DFT results

rev-vdW-DF2 gives the band of the bend of OH bonded to Si (the highest in wavenumber of 4 such; one mode per cell) at the reacting site before the step O-H* + SiMe3(NMe2) → O-SiMe2(NMe2)* + CH4 on OH-terminated amorphous SiO₂ (4.1 OH nm⁻²) (1.5 nm² supercell) (remark: not checked against measurements; one small patch, and a learned potential made the glass) an infrared intensity (per cell, field normal to the surface) of 22 km/mol. optB88-vdW//rev-vdW-DF2 predicts that MoCl3 adsorbed on Mo(110) (remark: the same calculation in rev-vdW-DF2 missed its lab check on binding energies; some starts fell apart, so it may be short-lived) has a harmonic free energy of adsorption at 10 Pa (200 °C) of -3.38 eV, a harmonic free energy of adsorption at 10 Pa (300 °C) of -3.09 eV and a harmonic free energy of adsorption at 10 Pa (400 °C) of -2.81 eV. HSE06 gives a Si dangling bond (backed by two Si and one Ge, a centre of the Pb family) near the interface of SiO₂ on fully strained Si₀.₅Ge₀.₅(001) (a_∥ = a_Si) (at a depth of 0.9 Å in the Si₀.₅Ge₀.₅ from interface 1) (remark: one site in one model; this method failed its lab check on Si and SiC) a vertical level above valence band of Si0.5Ge0.5 (charge 0 to -1) of 0.74 eV, a relaxation energy after the vertical transition (charge 0 to -1) of 0.43 eV, a vertical level above valence band of Si0.5Ge0.5 (charge -1 to 0) of -0.08 eV, a relaxation energy after the vertical transition (charge -1 to 0) of 0.39 eV and a mass-weighted displacement ΔQ between the charge states (0/-1) of 3.3 amu^½ Å. harmonic transition-state theory on optB88-vdW//rev-vdW-DF2 predicts that the reaction Co(tmeda)Cl* + Al(CH3)3Cl* → Co(tmeda)(CH3)Cl* + Al(CH3)2Cl* on Al/Co-terminated CoAl(110) (tmeda: tetramethylethylenediamine) (remark: the same calculation in rev-vdW-DF2 missed its lab check on barriers; a lower minimum lies just before the saddle; only an estimate, as no saddle converged) has a log10 of the forward rate constant in s⁻¹ (200 °C, per site at unit coverages) of 4.5, a log10 of the forward rate constant in s⁻¹ (300 °C, per site at unit coverages) of 5.5 and a log10 of the forward rate constant in s⁻¹ (400 °C, per site at unit coverages) of 6.3. LC-ωPBE-D3(BJ)/SMD//B3LYP-D4 with no outer waters predicts that the aqueous conversion of [Y(NH3)(H2O)7]³⁺ (square antiprismatic, singlet) to [Y(NH3)(H2O)6]³⁺ (capped trigonal prismatic, singlet) (reaction balanced with liquid water) (remark: not checked against measurements) has a standard Gibbs energy change at 25 °C of 5.6 kJ/mol. r2SCAN predicts that amorphous indium gallium zinc oxide (In:Ga:Zn = 3:2:1 in atomic ratio) with interstitial oxygen (charge 0, as a peroxide ion, with O bonded to Zn at 2.10 Å, In at 2.13 Å, In at 2.37 Å, and O bonded to Ga at 2.08 Å, In at 2.27 Å, In at 2.58 Å) (remark: a learned potential made the glass) has a O-O bond length of 1.521 Å, a highest harmonic wavenumber of the defect's atoms, with the host held of 819 cm-1 and a mean Bader charge of that O of -0.72 e. LAK on r²SCAN geometries predicts that an In atom (neighbours O at 2.10, 2.13, 2.19, 2.27 and 2.45 Å; H at 1.99 Å; nearest metal Ga at 3.00 Å; 1.99 Å from the defect) at an O vacancy holding one H (charge 0; as H on metal; the missing O was bonded to 1 In and 2 Ga; nearest metals Ga at 1.6 Å, Ga at 1.9 Å, In at 2.5 Å, Zn at 3.3 Å and In at 3.5 Å) in amorphous indium gallium zinc oxide with an atomic ratio of In:Ga:Zn = 1:3:2 (remark: a learned potential made the glass; it may ionize in a larger cell; this form is never the stable one in HSE06) has a net s spin on the atom (in its PAW sphere) of 0.024 electrons, a net p spin on the atom (in its PAW sphere) of 0.030 electrons and a net d spin on the atom (in its PAW sphere) of 0.007 electrons. LDA gives TiO₂ in the rutile structure ((110) film strained 25% of the way to the lattice of RuO2, space group Cmmm, the ideal rutile cell's axes a ≤ b) (remark: not checked against measurements) a lattice constant a of 4.526 Å, a lattice constant b of 4.526 Å, a lattice constant c of 2.959 Å, a volume per formula unit of 30.30 Å³ and a largest deviation of a cell angle from 90° of 0.1 degrees. r²SCAN+rVV10 predicts that the reaction Hf(NMe2)4 → Hf(NMe2)3* + NMe2* (dissociative adsorption) on monolayer h-BN (1.35 nm² surface cell) has a zero-point correction to the adsorption energy before reaction of 0.01 eV. ωB97M-V/SMD//B3LYP-D4 with 12 explicit outer waters predicts that ligand exchange in water ([Ni(HO₂)(H₂O)₅]⁺ + HO₂⁻ ⇄ [Ni(HO₂)₂(H₂O)₄] + H₂O) (ligand, in any protonation state: peroxide) (remark: this method missed its lab check; the method's mean absolute error on like measurements is 1.8 log units) has a log10 of the binding constant at 25 °C of 2.2 and a standard Gibbs energy of reaction at 25 °C of -12.4 kJ/mol. DD-PBE0 on HSE06 geometries gives Ir_Si in diamond cubic silicon (charge 0, spin 1/2, about C3v symmetry, nucleus: Si with 4 Si at 2.35 to 2.36 Å, 3.95 Å from the atom with the most spin, mean of 3 alike) (remark: the isotropic part lacks core polarization) an isotropic ²⁹Si hyperfine coupling a of -38.7 MHz and an axial ²⁹Si hyperfine coupling b (A∥ = a + 2b) of -5.21 MHz. PBEsol + Boltzmann transport with a constant mean free path predicts that CuZr₂S₄ (Fd3̄m, #227) (at the r2SCAN equilibrium geometry) (remark: the same calculation in r2SCAN missed its lab check) has an apparent carrier density from the size of the mean Hall coefficient at 295 K of 0.766 ×10²² cm⁻³ and a Hall mobility at 295 K per nm of mean free path of 3.71 cm²/(V s). binary-encounter-Bethe (BEB) theory on Hartree-Fock orbitals with an ωB97M-V threshold gives gaseous TeMe2 (name: dimethyltellurium) (remark: not checked against measurements) a peak total electron-impact ionization cross section of 11.5 Å² and an electron energy at the peak of the ionization cross section of 60 eV. transition-state theory on r²SCAN+rVV10 gives the ligand transfer O* + SO2Cl2 → O-SO2Cl* + Cl*, which hands Cl to a top Hf atom (originally bonded to 6 O) on HfO₂(1̄11) (monoclinic phase, bare surface) (surface unit cell of 1.31 nm²) (remark: not checked against measurements; the barrier may be largely the molecule's release from another site; the ligand ends on another atom) a log10 of the rate constant of crossing the barrier in s⁻¹ (from the adsorbed state, 150 °C) of 8.2, a log10 of the rate constant of crossing the barrier in s⁻¹ (from the adsorbed state, 250 °C) of 9.0 and a log10 of the rate constant of crossing the barrier in s⁻¹ (from the adsorbed state, 350 °C) of 9.5. r²SCAN+rVV10//rev-vdW-DF2 gives SiHCl2 adsorbed on Ir(111) (remark: the same calculation in rev-vdW-DF2 missed its lab check) a formation energy (against HCl(g), SiH4(g) and H2(g)) of -3.68 eV. B2GP-PLYP-D3(BJ)//ωB97X-D3(BJ) predicts that the GeBr + O⁺ + 2e⁻ channel in the electron ionization of gas-phase GeOBr (remark: not checked against measurements) has a thermochemical threshold energy at 0 K of 17.58 eV. PBE0-D3(BJ)//ωB97X-D3(BJ) predicts that the gas-phase dissociative electron attachment e⁻ + tBuNHNH2 → tBu⁻ + N2H3 (parent molecule: tert-butylhydrazine) (remark: not checked against measurements) has a thermochemical threshold energy at 0 K of 2.73 eV. r²SCAN-D4//ωB97X-D3(BJ) predicts that the gas-phase electron-impact dissociative ionization e + ReO₃Cl → ReO₂Cl⁺ + O + 2e (remark: not checked against measurements) has a thermochemical threshold energy at 0 K of 15.94 eV. harmonic transition-state theory on optB88-vdW//rev-vdW-DF2 predicts that the splitting of adsorbed CO into adsorbed carbon and oxygen atoms on the (101̄5) surface of ruthenium already carrying 14.8 oxygen atoms per square nanometer (1.35 nm² surface supercell) (remark: the same calculation in rev-vdW-DF2 missed its lab check on clean surfaces' barriers; the surface itself rearranges; the layer rearranges into a higher form than its reference, and a lower one may exist; the barrier may be too high, as the path starts above the reactants' lowest state; the search may have missed a lower arrangement of the layer) has a log10 of the backward rate constant in s⁻¹ (300 °C, per site at unit coverages) of 6.1. scalar-relativistic Hartree-Fock gives the isolated neutral Sc–Pt diatomic system (lowest potential curve found, separated-atom asymptote set to zero) (remark: not checked against measurements) an interaction energy (0.3 Å apart) of 9257.7 eV, an interaction energy (0.35 Å apart) of 6208.2 eV, an interaction energy (0.4 Å apart) of 4264.8 eV, an interaction energy (0.45 Å apart) of 3000.9 eV, an interaction energy (0.5 Å apart) of 2168.3 eV and an interaction energy (0.6 Å apart) of 1207.2 eV. CCSD(T)//ωB97X-D3(BJ) gives the gas-phase dissociation RuMeF3 → RuF3 + CH3 (remark: not checked against measurements; a ground state's spin is unsure) a bond dissociation energy at 0 K of 2.09 eV. rev-vdW-DF2 predicts that the reaction SiClCH3* → SiCH3* + Cl* on Si-terminated TaSi2(10-12) (remark: this method missed its lab check) has an activation barrier from the adsorbed reactant of 0.30 eV. DD-PBE0 on HSE06 geometries predicts that v_C in cubic diamond (carbon) (charge +1, spin 1/2, about C2v symmetry, nucleus: C with 3 C at 1.49 Å, 2.72 Å from the atom with the most spin, mean of 2 alike) has an isotropic ¹³C hyperfine coupling a of -18.6 MHz, an axial ¹³C hyperfine coupling b (A∥ = a + 2b) of -9.94 MHz and a net spin on the atom (in its Voronoi cell) of -0.095 electrons. LDA on r²SCAN geometries gives the γ-line for a rigid shift of 1/2[11̄0] on the (111) plane of Al₃Sc (scandium trialuminide) (Pm3̄m, #221) (interplanar spacing at the slip plane 2.29 Å, 3% compressive strain normal to the slip plane, work against the constant normal stress included) (remark: not checked against measurements) a unstable stacking fault energy (relaxed only along the normal) of 1253 mJ/m² and a fault energy after the whole slip (relaxed only along the normal) of 736 mJ/m². r2SCAN predicts that the polar Pca2₁ phase of ZrO₂ with 6.25 cat.% Sr and compensating vacancies on 3.12% of O sites, the Sr filling adjacent cation planes perpendicular to b in turn (no applied stress or strain, modeled with a Zr₃₀Sr₂O₆₂ cell) (remark: not checked against measurements) has a lattice constant a of 5.309 Å, a lattice constant b of 5.080 Å and a lattice constant c of 5.146 Å. r²SCAN with a full core hole gives an O atom (neighbours In at 2.08 Å (which has 5 O), In at 2.14 Å (6 O), In at 2.18 Å (6 O)) in non-crystalline In-Ga oxide of metal composition In:Ga = 1:1 (defect-free quenched configuration #1, spectral broadening 1 eV, measured ZnO peak used as the energy calibration standard) (remark: such values missed their lab check; a learned potential made the glass) an onset of the O K-edge absorption (where the cross-section reaches 0.25 Mb) of 530.98 eV, a centroid of the O K-edge absorption (over 528 to 548 eV) of 538.25 eV, a peak energy of the O K-edge absorption (1st of 3 peaks) of 532.4 eV, a peak energy of the O K-edge absorption (2nd of 3 peaks) of 536.0 eV and a peak energy of the O K-edge absorption (3rd of 3 peaks) of 538.7 eV. scalar-relativistic LDA predicts that the isolated neutral Fe–Co diatomic system (lowest potential curve found, separated-atom asymptote set to zero) (remark: not checked against measurements) has an interaction energy (0.6 Å apart) of 569.8 eV, an interaction energy (0.7 Å apart) of 308.9 eV, an interaction energy (0.8 Å apart) of 175.1 eV, an interaction energy (0.9 Å apart) of 99.53 eV, an interaction energy (1 Å apart) of 55.15 eV and an interaction energy (1.1 Å apart) of 29.59 eV. HSE06 on r²SCAN geometries predicts that an O vacancy (charge +1; the missing O was bonded to 2 Ga and 2 Zn; nearest metals Ga at 1.8 Å, Zn at 2.0 Å, Zn at 2.3 Å, Ga at 2.4 Å and Ga at 3.6 Å) in amorphous phase of InGaZnO₄ (3 K/ps quench) (remark: not checked against measurements; a learned potential made the glass; this form is never the stable one in HSE06) has a standard deviation of the whole ESR pattern from In, Ga and H hyperfine splittings of 54.3 mT, a standard deviation of the whole ESR pattern from In, Ga and H hyperfine splittings (without the nucleus that adds most) of 5.1 mT and a participation ratio of the spin (as a share of a cell of about 170 atoms) of 0.043. RPBE//rev-vdW-DF2 predicts that the reaction Al(Me-amd)Cl* → Al(Me-amd)* + Cl* on Al-terminated θ-CuAl2(001) (Me-amd: N,N'-dimethylacetamidinate) (remark: this method puts whole depositions too far uphill) has a reaction energy (each species adsorbed separately) of 0.52 eV. scalar-relativistic MP2 gives an isolated pair of neutral Be and Os atoms (lowest electronic state found, relative to the separate atoms) (remark: not checked against measurements) an interaction energy (0.45 Å apart) of 658.7 eV, an interaction energy (0.5 Å apart) of 479.4 eV and an interaction energy (0.6 Å apart) of 268.3 eV. ωB97M-V with measured sublimation enthalpies and rev-vdW-DF2's formation energy of the solid predicts that the reaction Pt(MeCp)(CH3)3(g) + SiH2I2(g) → PtSi(s) + cyclo[C(CH2)CHCHCHCH](g) + 3/2 C2H4(g) + 2 H2(g) + 2 HI(g) (remark: this method missed its lab check) has a reaction enthalpy at 298 K of 0.66 eV. PBE0-D3(BJ) on r²SCAN+rVV10 geometries predicts that the reaction Si-H + H2 → Si-H + H2 of one molecule with one Si-H bond in hydrogenated amorphous silicon carbide (a-SiC:H, 42 at.% H, Si₄₀C₄₄H₆₀ cell) (min. found across such bonds) (remark: barely checked against measurements; the glass is a bond-switching model; probably about 0.2 eV too low, to judge by coupled cluster on molecules) has a transition-state energy (relative to the free gas and the empty glass) of 2.28 eV.